Simulation summary

We ran HSE06 (relaxed in HSE06) on amorphous InGaZnO4 (quenching rate = 3 K/ps) with one O atom replaced by F (O site, original bond lengths Zn–O 2.02 Å, In–O 2.07 Å, Zn–O 2.10 Å, In–O 2.12 Å) (remark: a learned potential made the glass; not checked against measurements; one site in one model; includes a lasting rearrangement of the glass) and found that its Fermi level, counted upwards from the conduction band minimum, at which the ion takes two electrons and parts into a neutral O vacancy and a distant ion (charge +1) is 0.63 eV.

We ran r2SCAN meta-GGA on the O-site F dopant in amorphous InGaZnO (In/Ga/Zn = 3/2/1) (O site, originally CN = 3 with r(O–Ga) = 1.85, 1.88 Å and r(O–In) = 2.20 Å) (remark: a learned potential made the glass; not checked against measurements; one site in one model) and found that its Fermi level, counted upwards from the conduction band minimum, at which the ion takes two electrons and parts into a neutral O vacancy and a distant ion (charge +1) is 0.76 eV.

When the O-site F dopant in amorphous InGaZnO (In/Ga/Zn = 5/1/6) (O site originally coordinated by three Zn at 1.94, 1.97 and 2.03 Å and one In at 2.10 Å) is calculated with r2SCAN meta-GGA (remark: a learned potential made the glass; not checked against measurements; one site in one model), the Fermi level, counted upwards from the conduction band minimum, at which the ion takes two electrons and parts into a neutral O vacancy and a distant ion (charge +1) is 1.24 eV.

When Cl-doped amorphous Ga-Zn-O (one Cl_O, Ga:Zn = 1:2) (O site, originally CN = 3 with r(O–Ga) = 1.86, 1.88 Å and r(O–Zn) = 1.96 Å) is calculated with HSE06 (relaxed in HSE06) (remark: a learned potential made the glass; not checked against measurements; one site in one model; includes a lasting rearrangement of the glass), the Fermi level, counted upwards from the conduction band minimum, at which the ion takes two electrons and parts into a neutral O vacancy and a distant ion (charge +1) is 0.00 eV.

When the O-site F dopant in amorphous InGaZnO (In/Ga/Zn = 1/3/6) (O site with Ga–O = 1.93 Å and Zn–O = 1.96, 1.99, 2.05 Å before defect formation) is calculated with HSE06 (relaxed in HSE06) (remark: a learned potential made the glass; not checked against measurements; one site in one model; includes a lasting rearrangement of the glass), the Fermi level, counted upwards from the conduction band minimum, at which the ion takes two electrons and parts into a neutral O vacancy and a distant ion (charge +1) is 0.63 eV.